DFT results

Crystal & Case & Functional & Remark & Mg 2p binding energy minus that of magnesium substituting for gallium in charge state -1 [eV] & Initial-state contribution to the Mg 2p core-level shift relative to substitutional Mg on the Ga site in charge state -1 [eV] & Final-state relaxation contribution to the Mg 2p BE shift (reference: Mg on the Ga sublattice at charge -1) [eV] \\
\hline
β-Ga2O3 & complex of a substitutional Mg impurity at the Ga site and a substitutional S impurity at the O site, charge +1, on the Ga site with 6 O at 1.94 to 2.07 Å and the O site with 3 Ga at 1.84 to 1.94 Å, atom: Mg with 5 O at 1.97 to 2.11 Å and 1 S at 2.68 Å, part of the defect & r2SCAN ΔSCF & such values missed their lab check, which had only other elements; the frozen core may make Mg's shifts 10 to 20% too large & 1.02 & 1.09 & -0.07 \\